1. InGa<sub>3</sub>Se<sub>5</sub> (space group I2<sub>1</sub>2<sub>1</sub>2<sub>1</sub>, orthorhombic): r²SCAN+rVV10 rigidity modulus 22 GPa, E 54 GPa